Computed values

According to sX-LDA, the (100) surface plane of InNa4Br5 [I4/m] (14.4 Å film) has a computed energy gap of 2.50 eV. According to HSE12, the (100) surface plane of Ga3ZnCa [I-4m2] (4.2 Å film) has a computed energy gap of 0.00 eV.